| formula | symmetry | system | theory | remark | result |
|---|---|---|---|---|---|
| amorphous phase of Hf2Si2O5N2 | - | reaction Si-O + HF → Si-F + H-O of one molecule with one Si-O bond, at one 1.64 Å bond picked for a low transition state and for a low product, with the attacked Si bonded to 3 O and 1 N, and the leaving O to 1 Si and 2 Hf at angles of 90° and 138° to the bond | r²SCAN+rVV10 | a learned potential made the glass; the attacked bond doesn't fully break | theoretical gap of the cell at Γ (at the transition state) 3.25 eV; theoretical gap of the cell at Γ (in the product) 3.27 eV |
| formation of the AlH⁺/OH⁻ ion pair in electron collisions with free AlH(OH) molecules | - | - | CCSD(T)//ωB97X-D3(BJ) | not checked against measurements | thermochemical threshold energy at 0 K 10.52 eV |
| Ni2ZnGe | Fm-3m | - | DFT-PBEsol | not checked against measurements | product ρλ of resistivity and mean free path (constant mean free path) 7.15 ×10⁻¹⁶ Ω m² |
| amorphous In-Zn-O with In:Zn = 1:3 | - | Zn atom (bonded to 4 O; 3.56 Å from the defect) at an O vacancy holding two H (charge +2; as one H on metal and a hydroxyl; the missing O was bonded to 3 In and 1 Zn; nearest metals Zn at 2.1 Å, In at 2.1 Å, In at 2.2 Å, In at 2.7 Å and Zn at 2.8 Å) | DFT (r2SCAN) | such values missed their lab check; a learned potential made the glass | quadrupole coupling C_Q of ⁶⁷Zn 20.3 MHz; field-gradient asymmetry η 0.68 |
| CoSi2 | - | (335) facet, fluorite-type, no reconstruction, stepped surface with (111) terraces ending in a full Si-Co-Si layer, edge termination ranked third in stability by PBEsol at the midpoint of the chemical potential range, minimum coordination number 4 (on Co), Si-deficient by 1 atom per period with respect to the crystal and its terraces | DFT-PBEsol | not checked against measurements | surface energy (chemical potentials midway between the pure elements' limits) 2.22 J/m² |
| decomposition of surface-bound SiBrN(CH3)2 to surface-bound N(CH3)2 and SiBr on silicon-terminated tetragonal WSi2(112) | - | - | optB88-vdW//rev-vdW-DF2 | not checked against measurements | reaction energy (each species adsorbed separately) -0.06 eV |
| low quartz (SiO2) | - | B_i, charge +1, atom: O with 1 B at 1.31 Å and 1 Si at 1.63 Å, part of the defect | HSE06 ΔSCF on r²SCAN geometries | such values missed their lab check | core-level O 1s binding-energy shift (relative to the perfect crystal) 1.53 eV |
| an O vacancy with 2 N in place of 2 O beside it near the interface of amorphous Al2O3 on amorphous InGaZn4O7 | - | 0.2 Å into the amorphous Al2O3 from interface 1 | TASK | one site in one model; one charge is only metastable; the glass itself may hold the carrier; includes a wider rearrangement of the stack; the same calculation in HSE06 missed its lab check | transition level above valence band of amorphous InGaZn4O7 (0/-2) 2.93 eV; transition level above valence band of amorphous InGaZn4O7 (-1/-2) 2.47 eV |
| an O vacancy with 2 N in place of 2 O beside it near the interface of amorphous HfO2 on amorphous In3GaZn2O8 | - | 0.1 Å into the amorphous HfO2 from interface 1 | HISS | one site in one model; shallow levels aren't counted; the defect moves or rebonds away from this site; includes a wider rearrangement of the stack | stable charge with the Fermi level at the VBM of amorphous In3GaZn2O8 4 e; stable charge with the Fermi level at the CBM of amorphous In3GaZn2O8 0.00 e |
| pristine Ru(0001) | - | C atom (bonded to 3 H and C) of intact adsorbed acetylacetone (enol), at a coverage of 0.99/nm² | r²SCAN+rVV10 | - | shortest bond length C-H 1.09 Å; longest bond length C-H 1.11 Å; bond length C-C 1.50 Å; height above the adsorbate-free surface's top heavy atom 2.7 Å |
| ion-pair dissociation of gaseous ReS into Re⁺ and S⁻ by electron impact | - | - | ωB97M-V//ωB97X-D3(BJ) | not checked against measurements; a ground state's spin is unsure | thermochemical threshold energy at 0 K 9.30 eV |
| shorted metal-ferroelectric-metal structure of Pca2_1 Hf0.5Zr0.5O2(001) with Mo(111) as top and bottom electrodes | - | 8 cation planes thick, ordered alloy, bcc Mo strained to fit the film, abrupt single-domain model, polarization counted from cubic fluorite, at the interface that the polarization points away from | r²SCAN+rVV10 | not checked against measurements; the electrode is strained by up to 6.3%; an electrode reconstructed | areal density of contacts from the film's O to the electrode's Mo 11.4 per nm²; shortest length of contacts from the film's O to the electrode's Mo 1.94 Å; mean length of contacts from the film's O to the electrode's Mo 2.13 Å; areal density of contacts from the film's Hf to the electrode's Mo 8.8 per nm²; shortest length of contacts from the film's Hf to the electrode's Mo 3.22 Å; mean length of contacts from the film's Hf to the electrode's Mo 3.65 Å |
| low-density non-crystalline InGaZnO4 (mass density 5.53 g/cm³) | - | Zn atom (bonded to 4 O; 2.89 Å from the defect) at interstitial H (charge -1; as H on metal; nearest metals In at 2.0 Å, In at 2.0 Å, Zn at 2.4 Å, Zn at 2.9 Å and In at 3.1 Å) | DFT (r2SCAN) | such values missed their lab check; a learned potential made the glass; usually not the lowest form at this charge | quadrupole coupling C_Q of ⁶⁷Zn -13.5 MHz; field-gradient asymmetry η 0.84 |
| Al2O3 | - | Al PKA, corundum-type, 6-fold O coordination, 190-atom cell, T = 0 K, single 56.3 eV recoil event along [1 -0.81 -0.19 -0.49], 39° from the vector to a bonded neighbor, aimed to pass 0.7 Å from the Al atom 3.1 Å ahead | r²SCAN molecular dynamics | - | potential energy over the perfect crystal's (at 3.37 fs) 5.20 eV; potential energy over the perfect crystal's (at 5.09 fs) 9.91 eV; potential energy over the perfect crystal's (at 7.52 fs) 11.70 eV; potential energy over the perfect crystal's (at 10.82 fs) 17.69 eV; potential energy over the perfect crystal's (at 16.24 fs) 29.54 eV; potential energy over the perfect crystal's (at 24.61 fs) 25.26 eV |
| ZrO2:Ce (Pca2₁, Ce on 6.25% of cation sites) | - | epitaxial constraint: polar phase (111), biaxial strain -2%, orientation of lowest energy for this phase, 1 SQS, Zr30Ce2O64 | HSE06 on r²SCAN+rVV10 geometries | not checked against measurements | highest filled level relative to the polar Pca21 film's (aligned at the anions) 0.00 eV; lowest empty level relative to the polar Pca21 film's (aligned at the anions) 0.00 eV |
| gaseous W(CO)5(CNMe)⁺ | - | doublet, cation of: pentacarbonyl(methyl isocyanide)tungsten | ωB97X-D3(BJ) | - | shortest W-C distance (center to ligand) 2.098 Å; longest W-C distance (center to ligand) 2.170 Å; smallest C-W-C angle 84 degrees; largest C-W-C angle 180 degrees |
| one Mo atom on free-standing monolayer 1H-WSe2 with two Se vacancies, one in each face and as close as they can be | - | where it lands | r²SCAN+rVV10 | - | Bader charge of Mo 0.26 e; Hirshfeld moment of Mo 0.00 μB; net spin moment 0 μB; shortest Mo-W distance 2.41 Å; shortest Mo-Se distance 2.74 Å |
| amorphous In-Ga-Zn oxide (In:Ga:Zn = 2:3:1) | - | O atom (bonded to 2 In and 2 Ga; 3.30 Å from the defect) at an O vacancy (charge 0; the missing O was bonded to 1 In, 1 Ga and 1 Zn; nearest metals Ga at 1.4 Å, Zn at 2.0 Å, In at 2.0 Å, In at 3.3 Å and Zn at 3.4 Å) | LAK on r²SCAN geometries | such values missed their lab check; a learned potential made the glass | quadrupole coupling C_Q of ¹⁷O 1.86 MHz |
| wurtzite AlN | - | Si_N, charge 0, spin 1/2, about C1 symmetry, nucleus: Al with 3 N at 1.87 to 1.88 Å and 1 Si at 2.22 Å, 2.22 Å from the atom with the most spin | PBEsol on HSE06 geometries | the isotropic part lacks core polarization | isotropic ²⁷Al hyperfine coupling a -11.8 MHz; axial ²⁷Al hyperfine coupling b (A∥ = a + 2b) 1.06 MHz |
| the gas-phase ion-pair formation e⁻ + SnS → Sn⁺ + S⁻ + e⁻ | - | - | PBE0-D3(BJ)//ωB97X-D3(BJ) | not checked against measurements | thermochemical threshold energy at 0 K 9.89 eV |
| diamond cubic Si | - | H_i, charge 0, spin 1/2, about D3d symmetry, nucleus: Si with 4 Si at 2.36 Å, 6.64 Å from the atom with the most spin, mean of 2 alike | hybrid DFT (HSE06) | this charge is never the stable one; probably depends on the cell's size; the isotropic part lacks core polarization | principal ²⁹Si hyperfine value (smallest in size) -6.72 MHz; principal ²⁹Si hyperfine value (middle in size) -6.72 MHz; principal ²⁹Si hyperfine value (largest in size) -6.85 MHz |
| TiN(001)/amorphous Al2O3/TiN(001) structure with its oxygen content raised by 5.2 atoms per nm² | - | interface index 1 | hybrid DFT (HSE06) | one small model of the interface; this method failed its lab check | electron barrier from the Fermi level to the oxide's CBM 3.43 eV |
| [Zn(C2H3N3)(H2O)5]²⁺ in aqueous solution | - | octahedral, singlet, ligand bound by 1 ring N, protonated at ring N; ligand, in any protonation state: 1,2,4-triazole | B3LYP-D4/C-PCM with no outer waters | - | O-H bond length of the most positive H 0.971 Å; zero-point energy 480.3 kJ/mol; coordination number of Zn 6 |
| antipolar o-phase of HfO2 with space group P 2_1/b 2_1/c 2_1/a (Pbca) | - | +2% biaxial strain relative to the polar phase's (101) plane, lowest-energy orientation for this phase | DFT (r2SCAN) | not checked against measurements | energy relative to the polar Pca21 film -7.1 meV per formula unit |
| Al2Pt | No. 225 | Al_Pt | RPBE + dilute-defect thermodynamics with r²SCAN vibrations | not checked against measurements | log10 of the equilibrium concentration per lattice site at 400 °C (stoichiometric crystal) -9.6; log10 of the equilibrium concentration per lattice site at 400 °C (0.2 at.% excess Al) -2.9; log10 of the equilibrium concentration per lattice site at 400 °C (0.2 at.% excess Pt) -13.6 |
| hydroxylated monoclinic ZrO2(-111) surface (4.5 bridging OH/nm²) | - | surface Zr atom (bonded to 7 O, and to N of the adsorbate; 1.1 Å below the adsorbate-free surface's top heavy atom) beside the adsorbed product of the step O-H* + O-Hf(C5H5)(NMe2)2* → (O)2Hf(C5H5)(NMe2)* + HNMe2 (earlier: HfCp(NMe2)3 binds at O-H and loses NMe2 as HNMe2), at a coverage of 0.75/nm² | r²SCAN ΔSCF on r²SCAN+rVV10 geometries | its lab check passed, but had no case like this; the product may have lower forms; less sure for a transition metal in a compound | core-level Zr 3d5/2 binding-energy shift (relative to the substrate's own line) 0.24 eV; initial-state part of the Zr 3d5/2 shift (relative to the substrate's own line) 0.35 eV; final-state (screening) part of the Zr 3d5/2 shift (relative to the substrate's own line) -0.11 eV |
| zinc-blende Si0.5Ge0.5 | No. 216 | V_Ge, chemically ordered alloy, total spin moment of 0 μ_B in the 0 charge state and 1 μ_B in the -1 charge state | hybrid DFT (HSE06) | the same atoms are lower as another defect; the spin is unsure; from an extrapolated curve; such barriers missed their lab check, and real ones can be far lower | classical capture barrier from the configuration-coordinate curves (electron capture at charge 0) 0.21 eV |
| protolytic elimination of CH4 from Ga(CH3)3 + N2H4 to form Ga(NH2NH)(CH3)2 in the gas phase | - | - | r²SCAN-D4//ωB97X-D3(BJ) | - | reaction enthalpy at 298 K -70.9 kJ/mol |
| wurtzite ZnO | P63mc | vacancy of Zn next to interstitial H, charge 0, spin 1/2, about C1 symmetry, nucleus: O with 4 Zn at 1.95 to 1.99 Å, 3.02 Å from the atom with the most spin | hybrid DFT (HSE06) | - | principal ¹⁷O hyperfine value (smallest in size) 2.20 MHz; principal ¹⁷O hyperfine value (middle in size) 2.25 MHz; principal ¹⁷O hyperfine value (largest in size) -16.9 MHz; core-polarization part of the isotropic ¹⁷O hyperfine coupling 5.35 MHz |
| gaseous SnH3(NCO) | - | name: trihydrido(isocyanato)tin | ωB97M-V without VV10//ωB97X-D3(BJ) | - | dipole moment 3.61 D |
| Pd2B | No. 58 | - | r²SCAN + SOC + Boltzmann transport | the same calculation in r2SCAN missed its lab check | phonon-limited resistivity at 295 K (along a) 10.5 μΩ cm; phonon-limited resistivity at 295 K (along b) 7.86 μΩ cm; phonon-limited resistivity at 295 K (along c) 23.1 μΩ cm; phonon-limited resistivity at 295 K (averaged over directions) 11.3 μΩ cm |
| Sn at the Σ5 [001] symmetric tilt grain boundary with (310) boundary plane in fcc Rh | - | on Rh sites, solute coverage 1.09 atoms/nm² | r²SCAN + Landauer transport | this method missed its lab check on pure metals' clean boundaries; may not be converged | specific resistance added to the clean boundary's 0.005 fΩ m²; specific resistance 0.529 fΩ m²; mean electron reflection probability 55.6 %; Landauer conductance per area 1.050 ×10¹⁵ S/m² |